DFT results

* Sc4Ni3In [R-3m], on the lattice of Sc4Pd3In: DFT (PBEsol) C33 114.8 GPa, C44 30.90 GPa, Poisson's ratio νH in the Hill approximation 0.319, longitudinal sound velocity vl (polycrystalline) 4.471 km/s, shear sound speed (polycrystalline) 2.305 km/s, θD^el 290.6 K
* tetragonal As2 O1 Sr4 [I4mm]: DFT (PBEsol) C33 91.36 GPa, C44 29.55 GPa, Poisson's ratio νH in the Hill approximation 0.227, longitudinal sound velocity vl (polycrystalline) 4.595 km/s, shear sound speed (polycrystalline) 2.730 km/s, θD^el 300.6 K
* tetragonal As2 B1 Ga1 [P4̄m2]: DFT (r2SCAN) C33 190.7 GPa, C44 87.44 GPa, Poisson's ratio νH in the Hill approximation 0.201, empirically estimated Vickers hardness 11.08 GPa, longitudinal sound velocity vl (polycrystalline) 6.072 km/s, shear sound speed (polycrystalline) 3.714 km/s
* trigonal Ca1 H2 S2 [P3̄m1]: r2SCAN+rVV10 C33 26.34 GPa, C44 11.45 GPa, Poisson's ratio νH in the Hill approximation 0.279
* hexagonal Al2 Hf1 Ni4 Sc1 [P6̄m2]: DFT (PBEsol) C33 214.1 GPa, C44 54.64 GPa, Poisson's ratio νH in the Hill approximation 0.327, longitudinal sound velocity vl (polycrystalline) 5.463 km/s, shear sound speed (polycrystalline) 2.771 km/s, θD^el 382.7 K
* rhombohedral Ir1 Li1 O6 Pb2 [R3]: DFT (r2SCAN) C33 67.37 GPa, C44 32.36 GPa, Poisson's ratio νH in the Hill approximation 0.281, longitudinal sound velocity vl (polycrystalline) 3.531 km/s, shear sound speed (polycrystalline) 1.947 km/s, θD^el 277.8 K
* tetragonal Ge2 In4 La2 Rh1 [I4/mmm]: DFT (PBEsol) C33 156.9 GPa, C44 37.17 GPa, Poisson's ratio νH in the Hill approximation 0.266, longitudinal sound velocity vl (polycrystalline) 4.166 km/s, shear sound speed (polycrystalline) 2.352 km/s, θD^el 271.5 K
* trigonal Bi2 Ge1 Sb2 Te7 [P3̄m1]: DFT-LDA C33 57.47 GPa, C44 39.80 GPa, Poisson's ratio νH in the Hill approximation 0.228